monoclinic UVMoO6 (Cm, #8) by DFT-r2SCAN => magnetization M 0.56 μB/atom
monoclinic Cd2Zn4S3Se3 (Cm, #8) by Stillinger-Weber (force field) => modulus of rigidity (Hill average) 31.74 GPa, E_VRH 82.42 GPa, highest Gamma-point phonon wavenumber of the calculated cell 439.8 cm^-1, VRH Poisson's ratio 0.298, polycrystalline longitudinal elastic wave velocity vl 4.721 km s⁻¹, polycrystalline shear wave velocity 2.531 km s⁻¹
trigonal MgCdS2 (P3m1, #156), neutral native Mg interstitial (Mg_i), 32-site supercell, all Δμ = 0 relative to the elemental phases by DFT-r2SCAN => E_form 1.47 eV
RuCo2Ni3Al6 (Pmm2), Ga substituting for Ni (next to 8 Al, 5 Ni and 1 Ru), 1 in 6 by BLYP (remark: doubtful: it includes the strain energy of another functional's geometry) => substitution energy 1.98 eV
MnGeO3 (C2/c), (001) surface, 5.2 Å film by HISS (remark: not the ground state) => maximum atom-resolved spin moment 4.245 μ_B
Nb2Al3 (C2/m) by DFT-r2SCAN => minimum atomic pair distance r_min 2.684 Å
Mg2ZnHgSSe3 (Pm) by DFT-PBEsol => mass per unit volume 4.858 g/cm^3, mean NN distance 2.460 Å, a 6.723 Å, unit-cell parameter b 4.130 Å, c lattice constant 7.185 Å, conventional unit-cell parameter β 90.03 degrees
tetragonal Ag5InSn (P4/mmm, #123), Ge atom occupying a Sn lattice site (Ge_Sn), 1 in every 4 substituted by r²SCAN+D3(BJ)-ATM (remark: doubtful) => density of states within about 0.4 eV of the Fermi energy 0.342 states/eV per atom
MgCuSTe (Cc) by TM (remark: doubtful: it includes the strain energy of another functional's geometry) => mixing energy relative to Cu2STe and Mg2STe in the I-42d structure 77.46 meV atom⁻¹
tetragonal MgLa2Ni4Ge3 (P-4m2, #115), neutral La vacancy (V_La), cell size N_atoms = 30 by DFT-r2SCAN => density of states within about 0.4 eV of the Fermi energy 0.677 states/eV per atom
cubic NaCaP(110) slab (F-43m, #216), thickness t = 9.5 Å by TASK => IP 3.67 eV
trigonal Sr3Si5 (P31m, #157), neutral Si vacancy (V_Si) (3-fold site), supercell of 48 atoms, under silicon-rich conditions by r²SCAN+SOC (remark: doubtful) => E_form 1.98 eV
trigonal Cu2Al3 (P-3m1, #164), Ge atom occupying an Al lattice site (Ge_Al) (6-fold site), 1 in every 18 substituted by TM => density of states within about 0.4 eV of the Fermi energy 0.275 states/eV per atom
VIr2Al8 (Immm) by MACE-MPA-0 (machine-learned potential) => E_f -0.56 eV per atom
orthorhombic Al7P3As3Sb (Imm2, #44), neutral Sb on the As site (Sb_As) (site 1 of 3), cell size N_atoms = 28 by DFT-HSE06 => calculated largest eigenvalue gap in the neighborhood of the Fermi level 1.481 eV, calculated E_gap (HOMO-LUMO) 1.481 eV
tetragonal Sr2ZrTiO6(100) slab (I4/m, #87), thickness t = 11.2 Å by DFT-HSE06 => calculated smallest direct gap 4.545 eV